At the GAM level, Fr2ThI6 (P-3m1, No. 164) shows an E_f of -1.47 eV atom⁻¹. According to HSE06, a Cd substitutional on Hg (Cd_{Hg}) in mercury polonide (P3_121, No. 152) (8.33% Cd) has a calculated largest gap near EF of 0.583 eV and a calculated gap between the highest occupied and lowest unoccupied levels of 0.583 eV.